We ran PBEsol on WC-type ruthenium monoboride and found that its energy of formation is -0.36 eV per atom. We ran PET-OMat-S (machine-learned potential) on Ag₂Mg₃Ba [P6/mmm, No. 191] and found that its energy of formation is -0.22 eV per atom. When AuAgTa₆ [P4/mmm, No. 123] (m/n superlattice, m = 1, n = 1) is calculated with PBEsol, the density of states within about 0.4 eV of the Fermi level is 0.864 states/eV per atom. We ran r²SCAN on Ta4CoNi [Cmmm] (2 + 2 superlattice) and found that its volume is 15.4 Å³ per atom.